DFT results

According to GGA-PBEsol, rhombohedral Ti4Ga2C3 in R-3m has a net magnetic moment of 0.00 μB/atom.

At the r²SCAN level, hexagonal ordered Ni2Ge0.5Si0.5 in P-62m shows a net magnetic moment of 0.00 μB/atom.